Calculated properties

Within DFT (PBEsol), Cu3Co4Ag in Cm (on the lattice of Ir3Co4Ag) is found to have a mean distance to the nearest neighbour of 2.488 Å and a mean distance from the Cu site to its 12 nearest neighbours of 2.654 Å. Within DFT (PBEsol), Sc₂MnAg in No. 123 is found to have a formation energy of -0.13 eV/atom. Within DFT (PBEsol), ordered NiGe₁.₅Si₀.₅ in No. 39 is found to have a volume of 14.2 Å³/atom. wurtzite-stannite copper zinc germanium sulfide in No. 31 was studied in hybrid DFT (HSE06), where its theoretical band gap equals 1.91 eV. Measurements on it find a band gap of 2.1 eV (orthorhombic). Within DFT (PBEsol), Ag₃TlGa₂Te₆ in No. 82 is found to have a lowest optical phonon at the zone centre (negative if imaginary) of 25.12 cm⁻¹. LuGaO3 in Imma was studied in hybrid DFT (HSE06), where its theoretical band gap equals 5.31 eV. CdGa₄Sb₄Se in No. 160 was studied in PET-MAD-S 1.6 (machine-learned potential), where its shear modulus (Hill average) equals 25.90 GPa, its Young's modulus (Hill average) equals 65.83 GPa, its elastic constant C11 equals 86.76 GPa, its elastic constant C12 equals 29.93 GPa, its elastic constant C13 equals 25.56 GPa and its elastic constant C33 equals 95.48 GPa. Within MACE-MPA-0 (machine-learned potential), ordered Rb₀.₂₅K₁.₇₅O in No. 44 is found to have a shear modulus (Hill average) of 9.11 GPa, a Young's modulus (Hill average) of 24.05 GPa, a Poisson's ratio (Hill average) of 0.320, a longitudinal speed of sound in a polycrystal of 4.010 km/s, a transverse speed of sound in a polycrystal of 2.065 km/s and an elastic Debye temperature of 228.4 K.